Calculated properties

bare Cu(110) slab, surface Cu atom (bonded to 11 Cu, and to Zn of the adsorbate; 1.1 Å below the adsorbate-free surface's top heavy atom) beside the adsorbed product of the step ZnEt2 → ZnEt* + Et*, areal coverage of 0.93 per square nanometer
functional: r2SCAN on r2SCAN+rVV10 geometries
remark: the product may have lower forms
atoms-in-molecules (AIM) charge on Cu in the ground state: -0.01 e
Bader atomic charge q(Cu) in the core-hole final state, hole charge counted: 0.52 e